Relaxed structures from a DFT study of a Si vacancy near the interface of Al2O3 on Si(001)

They can include metastable forms and reference structures, such as a clean host or a free molecule. Learned potentials proposed many of the starting structures, and made any amorphous part.

A periodic cell (Al54H4O93Si103, charge +1, net moment 1 μB), relaxed in HSE06:
254
Lattice="10.8885 0 0 0 10.8885 0 0.0498 0.3116 31.9149" pbc="T T T"
O 9.755 1.699 0.001
O 1.48 4.262 0.136
O 4.036 7.104 0.166
Si 5.119 5.936 0.548
Si 6.024 10.439 0.52
Si 8.388 2.596 0.561
Si 0.248 5.301 0.558
Si 10.715 0.474 0.687
Si 2.591 3.199 0.747
Si 3.038 8.267 0.745
Si 7.76 8.783 0.697
Si 1.39 6.975 1.845
Si 6.891 1.354 1.867
Si 9.571 4.179 1.904
Si 6.815 6.987 1.874
Si 9.518 9.732 1.924
Si 1.441 1.571 1.991
Si 4.158 4.351 2.025
Si 4.321 9.693 2.017
Si 2.86 0.181 3.249
Si 5.59 2.867 3.213
Si 8.224 5.603 3.2
Si 0.044 8.33 3.212
Si 0.02 2.876 3.347
Si 2.736 5.675 3.327
Si 8.226 0.167 3.383
Si 5.554 8.29 3.393
Si 4.196 1.543 4.609
Si 6.955 4.225 4.648
Si 9.572 6.962 4.603
Si 1.455 9.694 4.567
Si 9.583 1.539 4.72
Si 1.394 4.275 4.651
Si 4.134 6.969 4.691
Si 6.9 9.657 4.724
Si 0.044 0.123 5.984
Si 5.529 0.192 6.012
Si 2.814 2.931 5.957
Si 0.065 5.63 6.021
Si 5.522 5.57 5.971
Si 8.255 8.291 6.035
Si 2.778 8.366 5.987
Si 8.346 2.922 6.149
Si 1.597 1.37 7.194
Si 4.153 4.254 7.347
Si 1.425 7.016 7.339
Si 4.145 9.7 7.333
Si 6.883 1.546 7.389
Si 6.876 6.913 7.351
Si 9.6 9.669 7.376
Si 9.805 4.265 7.568
Si 8.214 0.133 8.714
Si 5.479 2.893 8.708
Si 2.733 5.587 8.662
Si 0.049 8.322 8.723
Si 5.47 8.281 8.715
Si 2.762 0.126 8.776
Si 8.244 5.582 8.772
Si 1.163 4.205 9.756
Si 4.103 1.543 10.046
Si 6.837 4.229 10.085
Si 4.094 6.918 10.069
Si 9.532 7.026 10.085
Si 1.364 9.663 10.117
Si 6.825 9.667 10.052
Si 9.498 1.444 10.153
Si 2.563 2.852 11.238
Si 10.877 5.577 11.309
Si 5.482 0.181 11.371
Si 5.491 5.597 11.438
Si 2.735 8.274 11.425
Si 10.884 0.118 11.499
Si 8.14 2.846 11.456
Si 8.158 8.335 11.463
Si 4.04 4.159 12.599
Si 9.507 4.284 12.695
Si 1.343 6.891 12.748
Si 4.15 9.677 12.668
Si 1.359 1.525 12.787
Si 6.782 1.474 12.844
Si 6.857 6.952 12.856
Si 9.473 9.671 12.875
Si 10.805 2.937 14.048
Si 2.778 5.499 13.988
Si 2.821 10.995 14.036
Si 5.353 2.857 14.112
Si 10.838 8.236 14.149
Si 5.492 8.415 14.102
Si 8.235 5.558 14.216
Si 8.109 0.148 14.284
Si 4.113 6.95 15.241
Si 1.405 9.659 15.328
Si 1.406 4.175 15.356
Si 4.062 1.462 15.543
Si 9.463 1.657 15.512
Si 6.763 4.177 15.485
Si 9.562 6.916 15.68
Si 6.733 9.672 15.715
Si 0.421 0.583 16.39
Si 2.117 2.261 16.556
Si 5.659 5.889 16.628
Si 2.642 8.126 16.595
Si 0.491 5.792 16.757
Si 7.903 2.723 17.018
Si 7.945 8.088 17.02
Si 5.568 0.426 17.086
O 1.528 7.021 17.117
O 6.821 6.895 17.251
O 6.943 1.368 17.486
H 0.109 0.271 17.811
H 4.885 5.333 17.753
O 3.57 8.693 17.772
O 2.163 2.338 18.212
O 0.432 5.032 18.203
O 8.227 3.364 18.434
O 8.495 8.742 18.38
O 5.172 0.372 18.712
Al 1.604 0.846 19.294
Al 1.057 3.617 19.251
O 1.481 10.027 19.271
Al 7.014 0.881 19.402
Al 3.722 8.26 19.438
O 8.771 0.601 19.591
O 2.496 4.655 19.597
O 5.421 7.606 19.598
O 0.331 2.041 19.673
O 5.407 4.697 19.821
Al 1.155 6.036 19.758
O 7.909 5.612 19.855
Al 8.634 9.624 19.923
Al 6.249 6.151 20.044
O 2.237 7.468 19.98
Al 7.612 3.774 20.132
O 10.684 7.192 20.092
O 6.566 2.289 20.302
Al 0.848 8.773 20.347
O 6.893 10.156 20.291
Al 4.436 0.205 20.409
O 2.894 1.052 20.499
Al 9.82 1.591 20.622
Al 3.9 4.419 20.582
O 0.277 4.662 20.574
Al 9.111 6.627 20.699
O 4.276 9.397 20.677
O 10.16 9.618 20.796
Al 6.013 8.71 20.963
O 9.051 3.121 21.136
O 8.072 8.105 21.077
O 4.137 3.026 21.632
O 6.107 6.614 21.786
O 5.225 0.724 21.916
O 10.612 0.919 22.03
O 6.926 4.051 22.047
O 3.41 5.487 22.01
Al 2.822 1.893 22.06
Al 5.852 2.492 22.06
Al 10.437 4.44 22.144
O 1.372 9.192 22.104
O 9.082 5.685 22.223
O 1.543 3.103 22.39
Al 10.641 10.025 22.509
O 6.215 9.135 22.727
Al 4.656 6.461 22.754
O 7.362 1.665 22.896
Al 8.204 8.44 22.882
Al 6.664 10.926 22.908
Al 8.325 3.115 22.951
Al 2.178 4.635 22.985
O 0.723 5.598 23.051
Al 7.226 5.57 23.096
O 9.994 8.297 23.175
O 2.173 0.866 23.316
O 3.985 7.961 23.256
O 8.346 10.21 23.253
O 10.071 3.158 23.416
Al 2.428 8.761 23.402
Al 0.433 1.796 23.494
Al 10.91 6.988 23.942
O 5.297 2.728 23.97
O 5.494 5.564 23.983
O 7.656 7.146 23.955
O 10.75 10.815 24.235
O 7.97 4.347 24.299
Al 4.983 9.17 24.276
O 2.994 4.151 24.453
O 5.73 10.821 24.492
O 1.471 7.832 24.57
Al 4.764 4.202 24.709
O 3.2 9.74 24.723
Al 9.139 10.47 24.834
Al 2.149 0.431 25.073
Al 5.089 1.418 25.089
O 1.055 2.049 25.28
O 10.281 6.142 25.355
Al 8.886 5.061 25.585
Al 7.41 7.679 25.645
O 5.721 8.293 25.649
O 3.455 1.558 25.669
O 8.573 9.034 25.699
Al 2.347 3.125 25.843
O 8.552 0.582 26.193
Al 2.018 8.439 26.188
O 7.749 6.103 26.444
O 1.453 10.222 26.44
O 4.532 4.345 26.487
O 5.885 2 26.573
O 1.872 4.871 26.637
O 9.881 4.225 26.812
O 3.487 7.436 26.758
Al 0.291 5.747 26.92
Al 3.439 5.705 27.064
Al 7.366 1.361 27.191
O 0.816 7.52 27.18
Al 5.214 8.118 27.427
Al 8.248 9.756 27.354
O 2.796 2.862 27.71
Al 4.763 2.87 27.693
O 7.265 8.291 27.672
Al 0.432 10.866 27.745
Al 9.684 2.986 27.998
O 9.957 9.732 27.952
O 7.978 2.643 28.184
Al 7.64 6.594 28.169
O 7.077 10.883 28.237
O 10.643 1.533 28.329
O 5.68 6.544 28.268
O 4.715 9.419 28.41
Al 10.662 8.143 28.479
O 9.45 6.907 28.557
O 0.516 5.237 28.687
O 4.467 1.356 28.809
Al 1.927 4.208 28.754
O 3.352 5.273 28.836
O 1.817 10.962 28.945
Al 2.738 1.553 28.952
O 5.635 3.781 28.974
Al 5.484 10.75 29.142
O 7.987 5.229 29.298
Al 5.028 5.403 29.421
Al 7.321 3.64 29.541
Al 9.835 5.42 29.628
O 9.914 3.512 29.69
O 1.679 2.735 29.855
O 0.577 8.614 29.88
Al 10.901 2.096 30.152
Al 1.419 9.961 30.381
O 5.739 10.91 30.869
O 0.425 0.469 31.048
O 5.523 5.584 31.049
O 7.554 3.184 31.178
O 10.321 5.997 31.192
H 8.25 8.714 31.239
O 2.604 9.623 31.542
H 3.419 2.877 31.567

A periodic cell (Al54H4O93Si103), relaxed in HSE06:
254
Lattice="10.8885 0 0 0 10.8885 0 0.0498 0.3116 31.9149" pbc="T T T"
O 1.496 4.243 0.125
O 4.056 7.087 0.163
Si 6.034 10.43 0.528
Si 8.4 2.584 0.571
Si 0.267 5.286 0.562
Si 5.136 5.92 0.56
Si 10.73 0.464 0.704
Si 3.056 8.247 0.748
Si 7.773 8.776 0.708
Si 2.606 3.186 0.76
Si 1.406 6.953 1.844
Si 6.906 1.342 1.876
Si 9.587 4.168 1.91
Si 6.833 6.974 1.883
Si 9.534 9.72 1.939
Si 1.453 1.564 2.006
Si 4.178 4.334 2.039
Si 4.33 9.682 2.018
Si 5.611 2.849 3.238
Si 8.239 5.589 3.213
Si 0.067 8.306 3.212
Si 2.875 0.17 3.257
Si 2.749 5.657 3.337
Si 8.245 0.165 3.399
Si 0.031 2.87 3.365
Si 5.566 8.28 3.394
Si 4.193 1.546 4.627
Si 9.589 6.947 4.613
Si 1.459 9.676 4.559
Si 9.606 1.526 4.748
Si 6.989 4.209 4.679
Si 1.414 4.26 4.676
Si 4.149 6.956 4.694
Si 6.909 9.652 4.728
Si 0.096 0.107 5.973
Si 5.54 0.187 6.014
Si 2.785 2.874 5.989
Si 0.081 5.623 6.04
Si 5.529 5.551 5.979
Si 8.263 8.281 6.035
Si 2.804 8.368 5.978
Si 8.41 2.93 6.201
Si 1.452 1.448 7.309
Si 4.13 4.24 7.337
Si 1.44 7.033 7.332
Si 4.163 9.69 7.347
Si 6.894 1.554 7.387
Si 6.891 6.897 7.354
Si 9.612 9.676 7.353
Si 9.909 4.27 7.678
Si 2.764 0.121 8.713
Si 8.22 0.13 8.702
Si 5.473 2.896 8.702
Si 2.721 5.588 8.659
Si 0.051 8.335 8.718
Si 5.485 8.267 8.699
Si 8.267 5.586 8.77
Si 1.052 4.245 9.684
Si 4.065 1.548 10.015
Si 6.813 9.681 10.04
Si 9.509 1.445 10.13
Si 6.837 4.239 10.071
Si 4.091 6.92 10.056
Si 9.52 7.059 10.086
Si 1.383 9.681 10.097
Si 2.508 2.88 11.172
Si 5.463 0.206 11.347
Si 10.876 5.619 11.305
Si 8.15 2.857 11.433
Si 5.484 5.601 11.426
Si 2.736 8.286 11.411
Si 10.886 0.12 11.481
Si 8.143 8.36 11.458
Si 4.007 4.162 12.559
Si 9.507 4.305 12.68
Si 1.34 6.916 12.744
Si 4.15 9.691 12.653
Si 1.353 1.545 12.759
Si 6.779 1.489 12.82
Si 6.849 6.961 12.844
Si 9.471 9.686 12.865
Si 10.802 2.954 14.03
Si 2.776 5.512 13.969
Si 2.815 11.012 14.015
Si 5.338 2.872 14.079
Si 10.834 8.254 14.145
Si 5.488 8.427 14.09
Si 8.229 5.567 14.204
Si 8.104 0.166 14.269
Si 4.108 6.962 15.229
Si 1.404 4.191 15.342
Si 1.403 9.677 15.319
Si 4.06 1.475 15.524
Si 9.46 1.675 15.498
Si 6.748 4.188 15.467
Si 9.557 6.926 15.672
Si 6.734 9.681 15.701
Si 0.423 0.605 16.377
Si 2.118 2.279 16.54
Si 5.653 5.902 16.615
Si 2.638 8.138 16.584
Si 0.488 5.803 16.745
Si 7.895 2.737 17
Si 7.941 8.096 17.011
Si 5.566 0.434 17.067
O 1.524 7.033 17.12
O 6.814 6.905 17.253
O 6.94 1.377 17.48
H 4.878 5.35 17.743
H 0.121 0.302 17.805
O 3.563 8.7 17.769
O 2.159 2.35 18.203
O 0.435 5.043 18.198
O 8.215 3.371 18.425
O 8.487 8.745 18.379
O 5.174 0.379 18.703
Al 1.061 3.622 19.236
Al 1.601 0.854 19.275
O 1.475 10.034 19.276
Al 7.011 0.888 19.383
Al 3.715 8.267 19.431
O 8.769 0.606 19.587
O 2.499 4.661 19.592
O 5.412 7.608 19.604
O 0.333 2.05 19.672
Al 1.152 6.041 19.743
O 5.412 4.695 19.822
O 7.907 5.616 19.852
Al 8.63 9.631 19.916
Al 6.247 6.155 20.038
O 2.232 7.473 19.981
Al 7.604 3.777 20.118
O 10.68 7.196 20.089
O 6.564 2.288 20.298
Al 0.843 8.777 20.344
O 6.89 10.165 20.29
Al 4.438 0.214 20.393
O 2.894 1.059 20.485
Al 9.819 1.596 20.615
Al 3.902 4.421 20.576
O 0.281 4.665 20.569
Al 9.106 6.634 20.693
O 4.271 9.407 20.669
O 10.153 9.618 20.796
Al 6.008 8.721 20.955
O 9.047 3.127 21.128
O 8.065 8.108 21.075
O 4.136 3.029 21.629
O 6.107 6.605 21.786
O 5.217 0.727 21.912
O 10.605 0.921 22.028
O 6.923 4.05 22.047
O 3.408 5.487 22.007
Al 2.824 1.888 22.052
Al 5.851 2.492 22.055
Al 10.431 4.444 22.133
O 1.367 9.193 22.104
O 9.08 5.69 22.218
O 1.543 3.097 22.387
Al 10.636 10.027 22.507
O 6.208 9.136 22.722
Al 4.655 6.46 22.751
O 7.361 1.664 22.891
Al 8.323 3.116 22.943
Al 8.199 8.439 22.88
Al 6.659 10.926 22.902
Al 2.176 4.632 22.978
O 0.721 5.595 23.047
Al 7.223 5.57 23.093
O 9.989 8.295 23.175
O 2.175 0.863 23.312
O 3.982 7.96 23.253
O 8.34 10.209 23.253
O 10.07 3.161 23.406
Al 2.423 8.76 23.4
Al 0.436 1.803 23.485
Al 10.906 6.984 23.94
O 5.297 2.726 23.971
O 5.489 5.563 23.984
O 7.651 7.146 23.953
O 10.747 10.812 24.232
O 7.97 4.346 24.295
Al 4.979 9.168 24.275
O 2.994 4.143 24.444
O 5.724 10.82 24.488
O 1.467 7.83 24.567
Al 4.76 4.199 24.708
O 3.195 9.736 24.725
Al 9.136 10.47 24.832
Al 2.142 0.433 25.072
Al 5.086 1.417 25.091
O 1.054 2.052 25.271
O 10.277 6.136 25.353
Al 8.886 5.052 25.587
Al 7.407 7.675 25.646
O 5.718 8.291 25.647
O 3.451 1.557 25.672
O 8.568 9.033 25.695
Al 2.344 3.13 25.845
O 8.546 0.583 26.189
Al 2.017 8.437 26.186
O 7.747 6.095 26.442
O 1.448 10.221 26.441
O 4.525 4.339 26.486
O 5.883 1.998 26.574
O 1.873 4.875 26.614
O 9.881 4.213 26.811
O 3.486 7.432 26.76
Al 0.294 5.739 26.917
Al 3.431 5.699 27.067
Al 7.366 1.359 27.195
O 0.814 7.514 27.173
Al 5.212 8.112 27.428
Al 8.244 9.752 27.353
O 2.788 2.864 27.718
Al 4.76 2.866 27.698
O 7.267 8.281 27.666
Al 0.434 10.855 27.761
O 9.953 9.723 27.945
Al 9.689 2.978 28.006
O 7.98 2.639 28.187
Al 7.641 6.584 28.169
O 7.076 10.878 28.234
O 10.641 1.52 28.341
O 5.679 6.539 28.269
O 4.72 9.418 28.406
O 9.454 6.894 28.55
Al 10.66 8.136 28.472
O 0.523 5.228 28.68
O 4.465 1.352 28.808
Al 1.928 4.198 28.79
O 3.351 5.267 28.84
O 1.825 10.952 28.948
Al 2.736 1.548 28.96
O 5.637 3.779 28.972
Al 5.486 10.745 29.152
O 7.99 5.223 29.297
Al 5.029 5.4 29.43
Al 7.321 3.635 29.55
Al 9.842 5.412 29.633
O 9.923 3.51 29.69
O 1.676 2.722 29.865
O 0.581 8.617 29.862
Al 10.894 2.087 30.181
Al 1.429 9.952 30.391
O 5.751 10.905 30.871
O 0.442 0.455 31.058
O 5.536 5.57 31.052
O 7.571 3.174 31.179
O 10.344 5.987 31.187
H 8.264 8.712 31.247
O 2.627 9.59 31.525
H 3.429 2.861 31.574
O 9.82 1.999 31.906

A periodic cell (Al54H4O93Si103, charge -2), relaxed in HSE06:
254
Lattice="10.8885 0 0 0 10.8885 0 0.0498 0.3116 31.9149" pbc="T T T"
O 1.41 4.289 0.086
O 3.989 7.129 0.159
Si 5.955 10.47 0.545
Si 8.331 2.61 0.593
Si 0.197 5.341 0.573
Si 5.068 5.96 0.569
Si 10.662 0.485 0.734
Si 7.69 8.815 0.699
Si 2.514 3.239 0.767
Si 2.997 8.285 0.776
Si 6.8 1.384 1.896
Si 9.53 4.199 1.911
Si 1.332 7.026 1.884
Si 6.76 7.015 1.88
Si 9.451 9.748 1.936
Si 1.388 1.595 2.024
Si 4.073 4.391 2.03
Si 4.253 9.732 2.057
Si 5.426 2.874 3.246
Si 8.168 5.63 3.189
Si 2.792 0.212 3.328
Si 0.007 8.418 3.269
Si 8.158 0.182 3.391
Si 10.854 2.9 3.383
Si 2.678 5.712 3.356
Si 5.5 8.315 3.411
Si 6.819 4.26 4.571
Si 9.521 7.008 4.582
Si 9.523 1.523 4.731
Si 1.374 4.293 4.687
Si 4.063 7.027 4.723
Si 1.341 9.831 4.714
Si 4.013 1.622 4.753
Si 6.823 9.692 4.753
Si 5.428 0.215 6.041
Si 8.178 2.946 5.991
Si 5.468 5.603 5.966
Si 10.868 5.642 5.974
Si 8.218 8.322 6.03
Si 2.703 8.411 6.036
Si 0.059 0.383 6.208
Si 2.541 2.901 6.199
Si 9.78 4.046 7.316
Si 4.123 4.24 7.312
Si 6.875 6.909 7.344
Si 9.611 9.694 7.33
Si 6.867 1.535 7.369
Si 1.395 6.961 7.354
Si 3.999 9.811 7.412
Si 0.783 2.172 8.017
Si 8.329 5.483 8.64
Si 8.27 0.146 8.7
Si 2.55 0.361 8.748
Si 5.476 2.884 8.693
Si 2.796 5.577 8.691
Si 0.069 8.34 8.706
Si 5.469 8.337 8.677
Si 1.447 3.978 9.79
Si 9.836 1.489 9.861
Si 4.155 1.472 10.043
Si 6.93 4.185 10.019
Si 4.18 6.916 10.046
Si 9.626 6.91 10.004
Si 6.913 9.638 10.014
Si 1.444 9.661 10.098
Si 0.14 5.456 11.203
Si 5.584 0.139 11.34
Si 8.342 2.78 11.282
Si 2.802 2.84 11.356
Si 5.608 5.573 11.394
Si 2.814 8.256 11.397
Si 8.268 8.264 11.391
Si 0.051 10.992 11.442
Si 9.61 4.24 12.617
Si 4.235 9.657 12.646
Si 6.947 1.457 12.744
Si 4.228 4.15 12.659
Si 1.426 6.83 12.678
Si 1.45 1.488 12.763
Si 6.953 6.932 12.816
Si 9.567 9.634 12.813
Si 10.888 2.909 14.011
Si 2.882 5.486 13.967
Si 2.907 10.968 14.023
Si 5.546 2.827 14.095
Si 0.045 8.202 14.085
Si 5.575 8.385 14.074
Si 8.349 5.53 14.154
Si 8.206 10.999 14.233
Si 4.202 6.93 15.242
Si 1.484 4.166 15.317
Si 1.493 9.613 15.296
Si 4.164 1.46 15.505
Si 9.555 1.62 15.489
Si 6.91 4.164 15.478
Si 9.647 6.91 15.634
Si 6.815 9.659 15.68
Si 0.541 0.568 16.339
Si 2.209 2.266 16.514
Si 5.766 5.863 16.601
Si 2.713 8.095 16.581
Si 0.559 5.777 16.717
Si 5.636 0.414 17.046
Si 8.008 2.7 17.008
Si 8.021 8.078 16.99
O 1.614 6.98 17.145
O 6.897 6.889 17.269
O 7.006 1.362 17.489
H 5.011 5.289 17.734
H 0.255 0.301 17.786
O 3.593 8.694 17.788
O 2.182 2.343 18.19
O 0.457 5.027 18.183
O 8.548 8.725 18.378
O 8.308 3.314 18.457
O 5.223 0.378 18.698
Al 1.615 0.839 19.232
Al 1.078 3.608 19.208
O 1.499 10.017 19.309
Al 7.04 0.883 19.366
Al 3.72 8.258 19.441
O 8.797 0.591 19.595
O 2.506 4.649 19.599
O 5.418 7.588 19.631
O 0.359 2.039 19.673
Al 1.158 6.029 19.717
O 5.413 4.681 19.834
O 7.92 5.588 19.857
Al 8.656 9.617 19.904
Al 6.259 6.133 20.046
O 2.244 7.457 20.003
Al 7.653 3.751 20.112
O 10.691 7.186 20.089
O 6.596 2.28 20.301
O 6.922 10.153 20.286
Al 4.455 0.219 20.367
Al 0.856 8.76 20.356
O 2.906 1.055 20.467
Al 9.846 1.585 20.61
Al 3.905 4.41 20.58
O 0.28 4.659 20.553
Al 9.12 6.615 20.69
O 4.289 9.414 20.661
O 10.162 9.599 20.811
Al 6.02 8.73 20.94
O 9.077 3.113 21.149
O 8.072 8.085 21.076
O 4.138 3.016 21.634
O 6.124 6.566 21.802
O 5.238 0.72 21.894
O 10.615 0.911 22.033
Al 2.811 1.881 22.033
Al 5.863 2.484 22.048
O 3.416 5.477 22.013
O 6.939 4.031 22.056
Al 10.442 4.42 22.12
O 1.369 9.184 22.121
O 9.092 5.676 22.222
O 1.532 3.095 22.369
Al 10.638 10.018 22.514
O 6.203 9.126 22.716
Al 4.664 6.448 22.756
O 7.369 1.653 22.905
Al 8.203 8.423 22.875
Al 6.66 10.919 22.895
Al 8.33 3.105 22.955
Al 2.176 4.622 22.97
O 0.723 5.585 23.049
Al 7.224 5.556 23.091
O 9.99 8.286 23.184
O 8.336 10.195 23.249
O 2.176 0.873 23.32
O 3.98 7.948 23.257
O 10.076 3.153 23.422
Al 2.421 8.747 23.414
Al 0.434 1.795 23.493
Al 10.903 6.97 23.941
O 5.299 2.716 23.976
O 5.485 5.552 23.999
O 7.649 7.136 23.954
O 10.733 10.812 24.239
O 7.969 4.338 24.301
Al 4.974 9.166 24.267
O 2.989 4.115 24.428
O 5.714 10.818 24.481
O 1.461 7.823 24.578
Al 4.746 4.185 24.709
O 3.191 9.741 24.72
Al 9.119 10.47 24.834
Al 2.143 0.44 25.085
Al 5.078 1.414 25.099
O 1.051 2.05 25.278
O 10.258 6.138 25.355
Al 8.873 5.053 25.593
Al 7.391 7.671 25.643
O 5.702 8.284 25.639
O 3.446 1.564 25.697
O 8.543 9.035 25.692
Al 2.323 3.151 25.858
O 8.512 0.584 26.182
Al 1.994 8.436 26.201
O 7.723 6.092 26.439
O 4.483 4.329 26.486
O 1.438 10.223 26.451
O 5.867 2.005 26.581
O 1.848 4.907 26.551
O 9.866 4.212 26.813
O 3.464 7.432 26.763
Al 0.28 5.737 26.919
Al 3.39 5.695 27.07
Al 7.348 1.367 27.205
O 0.791 7.516 27.177
Al 5.188 8.111 27.421
Al 8.213 9.758 27.351
O 2.732 2.892 27.743
Al 4.723 2.865 27.701
O 7.243 8.282 27.661
Al 0.412 10.857 27.778
O 9.924 9.727 27.926
Al 9.672 2.985 28.019
O 7.958 2.652 28.189
Al 7.614 6.585 28.167
O 7.049 10.883 28.237
O 5.651 6.54 28.258
O 10.605 1.52 28.351
O 4.7 9.433 28.377
O 9.433 6.889 28.526
Al 10.628 8.142 28.468
O 0.511 5.229 28.678
O 4.422 1.36 28.794
O 3.316 5.277 28.844
Al 1.901 4.2 28.884
Al 2.693 1.558 28.979
O 5.602 3.791 28.967
O 1.793 10.961 28.962
Al 5.447 10.753 29.16
O 7.96 5.231 29.292
Al 4.997 5.415 29.437
Al 7.286 3.646 29.553
Al 9.815 5.425 29.64
O 9.901 3.53 29.693
O 0.546 8.647 29.845
O 1.631 2.713 29.899
Al 10.834 2.096 30.232
Al 1.373 9.976 30.42
O 5.678 10.928 30.87
O 0.376 0.466 31.071
O 5.485 5.615 31.05
O 7.529 3.184 31.171
O 10.297 6.046 31.173
H 8.15 8.758 31.222
O 2.586 9.619 31.528
H 3.361 2.926 31.585
O 9.76 2.021 31.903
